Simulation summary

When the reaction O-SiH2(NHtBu)* + H2O → O-SiH2(OH)* + tBuNH2 (co-reactant's ligand exchange; following O-H* + SiH2(NHtBu)2 → O-SiH2(NHtBu)* + tBuNH2; the grafted Si is bonded to one O of the surface) on a-InGaZnO4 with 6.9 OH/nm² (1.16 nm² cell) is calculated with transition-state theory on RPBE//r2SCAN+rVV10 (remark: r2SCAN+rVV10 missed its lab check on barriers; one patch of a glass that a learned potential made), the log10 of the rate of crossing the barrier in s⁻¹ (from the gas at 1 Torr, per free site, 100 °C) is -5.1, the log10 of the rate of crossing the barrier in s⁻¹ (from the gas at 1 Torr, per free site, 200 °C) is -3.7, the log10 of the rate of crossing the barrier in s⁻¹ (from the gas at 1 Torr, per free site, 300 °C) is -2.9 and the log10 of the rate of crossing the barrier in s⁻¹ (from the gas at 1 Torr, per free site, 400 °C) is -2.2.

When diffusion of the Al self-interstitial along the coincidence interface of CoAl(110) with Si-terminated 3C-SiC(111) (matched at 8:11 surface cells, rotated by 12.4°, SiC strained by 3.1% and -3.3%) is calculated with RPBE (remark: the same calculation in r2SCAN missed its lab check; an idealized interface; metastable, as the host can rebuild around the defect; the host has moments that may be an artifact; not relaxed in its magnetic state; the defect's lowest form includes an antisite, and might come apart; the interface was relaxed in a higher electronic state), the segregation energy from the same defect in bulk CoAl (negative if bound) is -4.69 eV.

We ran B2GP-PLYP-D3(BJ)//ωB97X-D3(BJ) on gaseous FeMe2 (name: dimethyliron) (remark: not checked against measurements; spin-contaminated) and found that its adiabatic ionization energy is 8.10 eV, its vertical electron affinity is 0.48 eV, its adiabatic electron affinity is 0.54 eV and its anion vertical detachment energy is 0.49 eV.

When an ordered monolayer of the amine C6H7N (R-NH2 → RNH2*, R = phenyl) on (110) face of bare tungsten (4.04 molecules per nm², 2 per cell) is calculated with rev-vdW-DF2 (remark: not checked against measurements), the reaction energy per molecule (from the uncoated surface and the gas, negative if favourable) is -1.37 eV, the reaction energy per area (from the uncoated surface and the gas, negative if favourable) is -5.5 eV/nm² and the work function of the uncoated surface is 5.10 eV.

We ran rev-vdW-DF2 on hydrogen transfer from adsorbed SiH3N(C(CH3)(NCH3))(CH3) to the Ru/Si-terminated CsCl-type RuSi(110) surface leaving adsorbed SiH2N(C(CH3)(NCH3))(CH3) (remark: not checked against measurements) and found that its reaction energy (each species adsorbed separately) is -0.20 eV.

When a beryllium substitutional on aluminum (Be_{Al}) in zinc-blende AlSb (charge -1, no free-carrier scattering, 1e20 defects/cm³) is calculated with r2SCAN + T-matrix and Boltzmann transport (remark: this method missed its lab check on dopants that give free carriers; the defect's scattering is probably a little low), the lattice thermal conductivity at 200 K is 69.7 W/(m K), the lattice thermal conductivity at 400 K is 34.8 W/(m K) and the lattice thermal conductivity at 600 K is 22.2 W/(m K).

We ran r2SCAN ΔSCF on P on Si's site next to a vacancy of Si in alpha-quartz SiO2 (space group P3221) (charge -3, atom: P with 4 O at 1.46 to 1.60 Å, part of the defect) (remark: such values missed their lab check, which had only other elements; an unsure alignment) and found that its core-level P 2p binding-energy shift (relative to P on Si's site at charge +1) is -4.47 eV and its initial-state part of the P 2p shift (relative to P on Si's site at charge +1) is -4.45 eV.

We ran scalar-relativistic MP2 on an isolated pair of neutral Tc and Ir atoms (lowest electronic state found, spin-unrestricted) (remark: less sure, as one determinant describes the pair poorly; unlike r2SCAN's) and found that its net number of unpaired spins (1.8 Å apart) is 0.00.

When a Zn atom (bonded to 4 O at 1.90 to 1.99 Å) in amorphous Ga-Zn oxide (Ga:Zn = 2:1) (defect-free, quenched sample 1) is calculated with r2SCAN with semicore states (remark: such values missed their lab check; a learned potential made the glass), the quadrupole coupling C_Q of ⁶⁷Zn is 19.2 MHz.

When O adsorbed on the Al-terminated γ-TiAl(110) surface is calculated with rev-vdW-DF2, the net Bader charge on the adsorbate is -1.62 e, the work function change on adsorption (one adsorbate per 1.37 nm²) is -0.06 eV and the highest harmonic wavenumber of the adsorbate is 405 cm-1.

We ran RPBE//rev-vdW-DF2 on the bond scission of adsorbed SiBrCH3 that gives CH3* and SiBr* on Si-terminated MoSi2(112) with the tetragonal crystal structure (remark: the surface itself rearranges) and found that its activation barrier from the adsorbed reactant is 1.26 eV.

We ran DD-RSH-CAM on a strontium substitutional on aluminum (Sr_{Al}) in zinc-blende AlAs (space group F-43m, No. 216) (remark: this method missed its lab check on levels) and found that its zero phonon line (electron capture at charge 0) is 1.29 eV, its relaxation energy (electron capture at charge 0) is 0.34 eV, its mean phonon energy (electron capture at charge 0) is 28 meV, its classical barrier to nonradiative capture (electron capture at charge 0) is 0.66 eV, its emission peak if radiative (electron capture at charge 0) is 0.95 eV and its emission width at 300 K (electron capture at charge 0) is 0.33 eV.

We ran HSE06 (partly with r2SCAN force constants) + T-matrix and Boltzmann transport on a bromine substitutional on nitrogen (Br_{N}) in hexagonal GaN (charge +2, no free-carrier scattering, 1e20 defects/cm³, 300 K, relaxation-time approximation) (remark: the same calculation in r2SCAN missed its lab check on dopants that give free carriers; the defect's scattering is probably a little low) and found that its phonon frequency (below which 50% of the heat is carried) is 1.7 THz and its phonon mean free path (below which 50% of the heat is carried) is 1300 nm.

When the dissociation of gaseous AlH2(NCO)⁺ into AlH(NCO) and H⁺ is calculated with ωB97M-V//ωB97X-D3(BJ) (remark: not checked against measurements), the dissociation energy at 0 K is 6.58 eV.

We ran scalar-relativistic ωB97M-V on a two-atom system of uncharged N and Ga in free space (lowest electronic state found, relative to the separate atoms) (remark: not checked against measurements) and found that its interaction energy (0.4 Å apart) is 861.4 eV, its interaction energy (0.45 Å apart) is 603.6 eV, its interaction energy (0.5 Å apart) is 431.3 eV, its interaction energy (0.6 Å apart) is 233.7 eV, its interaction energy (0.7 Å apart) is 135.2 eV and its interaction energy (0.8 Å apart) is 81.34 eV.

When the reaction SiN(CH3)2* → N(CH3)2* + Si* on Si-terminated C49-TiSi2(021) (axes a < c < b) is calculated with r2SCAN+rVV10//rev-vdW-DF2 (remark: the same calculation in rev-vdW-DF2 missed its lab check), the activation barrier from the adsorbed reactant is 0.79 eV.

When a freestanding (001)-oriented tetragonal HfO2 (P42/nmc) thin film with a thickness of 6 cation layers (indexed on a 3.6 × 3.6 × 5.2 Å cell, with 2 × (O added as a peroxide) on each face per 25 Å² cell) is calculated with one-shot HSE06 on r2SCAN+rVV10 orbitals and geometries (remark: not checked against measurements; it may have no barrier to the lower form; only metastable), the surface energy (mean of both faces, relative to the crystal and free O2 at 0 K) is 2.0 J/m², the energy relative to the bulk monoclinic (P21/c) phase and free O2 at 0 K is 695.9 meV per cation, the energy change from the bare film (per O added as a peroxide, taking up O2, negative if favorable) is 0.564 eV and the change in ionisation energy from the bare film (from the bulk band edge, mean of both faces) is 0.34 eV.

When an In atom (neighbours O at 2.05, 2.12, 2.18, 2.21, 2.30 and 2.55 Å; nearest metal Ga at 3.15 Å; 5.31 Å from the defect) at an O vacancy holding one H (charge 0; as H on metal; the missing O was bonded to 1 In and 3 Ga; nearest metals Ga at 2.1 Å, In at 2.1 Å, Ga at 2.3 Å, Ga at 2.4 Å and Ga at 3.3 Å) in In-Ga-O in the amorphous phase (In:Ga at. ratio 1:2) is calculated with HSE06 on r2SCAN geometries (remark: a learned potential made the glass; this form is never the stable one in HSE06), the net s spin on the atom (in its PAW sphere) is 0.001 electrons, the net p spin on the atom (in its PAW sphere) is 0.001 electrons and the net d spin on the atom (in its PAW sphere) is 0.000 electrons.

We ran r2SCAN+rVV10 on the reaction Ge2H6(g) + H* → GeH3* + GeH4(g) (exchange with a surface group; the molecule's Ge atom gives one of its own H atoms to the leaving group, and takes the surface's) at a surface Si atom on Si(111)-H surface (1.15 nm² cell) and found that its length of the new Ge-Si bond in the product is 2.38 Å and its length of the new Ge-H bond in the product is 1.53 Å.

When a near-interface Ga dangling bond backed by three N, Si3N4 on the polar faces of Al0.25Ga0.75N (0.6 Å into the Al0.25Ga0.75N from interface 1, the metal face, (0001), of Al0.25Ga0.75N against Si3N4, Fermi level at the VBM of Al0.25Ga0.75N, against H2 molecules) is calculated with HISS (remark: one site in one model; the defect moves or rebonds away from this site; not checked against measurements), the formation energy from the H-passivated site (charge -1) is 4.23 eV.

When an iron substitutional on barium (Fe_{Ba}) in rhombohedral BaTiO3 (space group R3m, No. 160) is calculated with HSE06 hybrid DFT (remark: less sure for a partly filled d or f shell; the host's gap is unsure; this method missed its lab check), the transition level above valence band (+2/+1) is 1.12 eV, the transition level below conduction band (+2/+1) is 3.17 eV, the transition level above valence band (+1/0) is 2.21 eV and the transition level below conduction band (+1/0) is 2.08 eV.

We ran ωB97M-V//PBE0-D3(BJ) on the gas-phase reaction [CaF2]2 → 2 CaF2 (remark: not checked against measurements) and found that its dissociation enthalpy at 298 K is 269.3 kJ/mol, its Gibbs energy of reaction at 298 K and 1 bar is 216 kJ/mol, its Gibbs energy of reaction at 500 K and 1 bar is 180 kJ/mol and its Gibbs energy of reaction at 700 K and 1 bar is 147 kJ/mol.

When a two-atom system of uncharged H and He in free space (lowest electronic state found, head-on collision, by centre-of-mass energy) is calculated with scalar-relativistic ωB97M-V (remark: not checked against measurements; a point of its curve is missing), the distance of closest approach (at 30 eV) is 0.2839 Å.

We ran r2SCAN+rVV10 on HCl adsorbate on a clean MgO(100) substrate (coverage 0.71 per nm², reacted: split into Cl (on Mg) and H (on O), 1 Cl-H bond opened) (remark: not checked against measurements) and found that its reactive adsorption energy from the gas (negative if exothermic) is -1.37 eV.